compound, space group, system, method, remark, result
α-Ga2O3, R-3c, "interstitial Fe, charge +2, 4 unpaired electrons, no free-carrier scattering, 1e20 defects/cm³", r2SCAN + T-matrix and Boltzmann transport, this method missed its lab check on dopants that give free carriers; the defect's scattering is probably a little low; leaves out scattering by the defect's spin or reorientation, 300 K lattice thermal conductivity k_⊥c 12.1 W/m-K; κ_L ∥ c at 300 K 13.1 W/m-K
ZrO2/SiO2 on Si(001), -, Si atom (bonded to 1 H at 1.49 Å and 3 Si at 2.37 to 2.43 Å; 0.5 Å into the Si from the Si/SiO2 interface at the channel's upper face) in a stack, hybrid DFT (HSE06), one small model of the interface, IAO atomic charge of silicon in the electronic ground state 0.07 e